r2SCAN+rVV10 run on orthorhombic Ba₂BiScS₅ in #36 finished: splitting of the top two valence bands = 0.73 eV
DFT-HSE06 run on orthorhombic Ra₂PbSe₃ in #71 finished: computed band gap Eg = 2.5 eV
DFT-r2SCAN run on hexagonal LaRh₂In in #194 finished: bare plasma frequency ωpl = 3.44 eV, root-mean-square Fermi velocity = 4.14 ×10⁵ m/s, product of electrical resistivity ρ and carrier mean free path λ = 18.3 ×10⁻¹⁶ Ω m², lowest free-carrier plasma energy = 3.14 eV, largest principal value of ωp = 3.58 eV, resistivity × MFP along the best axis = 17.8 ×10⁻¹⁶ Ω m²
r2SCAN+U run on orthorhombic V₃O₄F₂ in #31 finished: incompressibility = 191 GPa
r2SCAN shifted to the HSE06 gap run on pyrochlore terbium stannate finished: optical absorption edge at 10 μm⁻¹ (direct transitions only) = 5.76 eV, absorption coefficient at 589 nm from direct transitions = 0.00 per μm, maximum theoretical PV efficiency for a 0.5-micrometer-thick absorber (direct absorption only) = 0.0 %
DFT-r2SCAN run on hexagonal Y₇Pt₅In₆Ge₃ in #174 finished: occupation n_4d per Y atom = 2.0, Y 4d-band center vs. EF (occupied states) = -2.51 eV, occupation n_5d per Pt atom = 9.0, Pt 5d-band center vs. EF (occupied states) = -3.64 eV, occupation n_5s per In atom = 1.1, In 5s-band center vs. EF (occupied states) = -5.95 eV
DFT-r2SCAN run on orthorhombic Dy₄Ni₁₃C₄ in #65 finished: avg. Bader vol. (Dy) = 15.1 Å³, avg. Bader vol. (Ni) = 12.8 Å³, avg. Bader vol. (C) = 9.3 Å³
DFT-r2SCAN run on orthorhombic CuZnRhO₄ in #74 finished: ΔEf = -1.1 eV atom⁻¹
DFT-r2SCAN run on RbCdZrF7 in Cmcm finished: hydrostatic pressure coefficient of the energy gap = 69.0 meV/GPa, computed ∂Eg/∂(ln V) = -4.22 eV, computed dE_g^dir/d ln V = -4.22 eV, K = 61.2 GPa
DFT-r2SCAN run on MnCoGa2 in I4/mmm finished: occupation n_3d per Mn atom = 5.7, Mn 3d-band center vs. EF (occupied states) = -2.87 eV, occupation n_3d per Co atom = 7.9, Co 3d-band center vs. EF (occupied states) = -2.10 eV, occupation n_4s per Ga atom = 1.1, Ga 4s-band center vs. EF (occupied states) = -7.58 eV
DFT-r2SCAN run on orthorhombic YAg in #62 finished: DOS at the Fermi level = 0.77 per eV per atom
DFT-r2SCAN run on K2BaGeO4 in I-4 finished: hole effective mass in the ab plane = 8.1 m_0, m*h,∥c = 17 m_0